First-principles data

Holes in Y4N2Te2Se (C2/m) was studied in HSE06 + SOC, where its thermopower at 900 K for a doping level of 1e+18 cm⁻³ equals 592 μV/K, its thermopower at 900 K for a doping level of 1e+19 cm⁻³ equals 431 μV/K, its thermopower at 900 K for a doping level of 1e+20 cm⁻³ equals 238 μV/K and its thermopower at 900 K for a doping level of 1e+21 cm⁻³ equals 76 μV/K.

Mobile electrons in HfIn3F7 (Cm) was studied in HSE06 + SOC, where its thermopower at 900 K for a doping level of 1e+18 cm⁻³ equals -651 μV/K, its thermopower at 900 K for a doping level of 1e+19 cm⁻³ equals -453 μV/K, its thermopower at 900 K for a doping level of 1e+20 cm⁻³ equals -258 μV/K and its thermopower at 900 K for a doping level of 1e+21 cm⁻³ equals -97 μV/K.

Hole carriers in Cd5Te4S (R3m) was studied in r2SCAN + SOC (remark: The undoped crystal's own electrons and holes change the coefficient by 10 μV/K or more up to 10¹⁸ per cm³ at 600 K and up to 10¹⁹ at 900 K, and the second set's often at heavier doping and lower temperature too. Those values hang on the gap, and on giving electrons and holes the same relaxation time. r2SCAN usually makes a gap too narrow. HSE06 gives these bands a gap of 0.84 eV), where its thermopower at 900 K for a doping level of 1e+18 cm⁻³ equals 9 μV/K, its thermopower at 900 K for a doping level of 1e+19 cm⁻³ equals 326 μV/K, its thermopower at 900 K for a doping level of 1e+20 cm⁻³ equals 185 μV/K and its thermopower at 900 K for a doping level of 1e+21 cm⁻³ equals 89 μV/K.

Mobile electrons in Ga4Ca3O9 (Cmm2) was studied in HSE06 + SOC, where its thermopower at 900 K for a doping level of 1e+18 cm⁻³ equals -514 μV/K, its thermopower at 900 K for a doping level of 1e+19 cm⁻³ equals -317 μV/K and its thermopower at 900 K for a doping level of 1e+20 cm⁻³ equals -139 μV/K.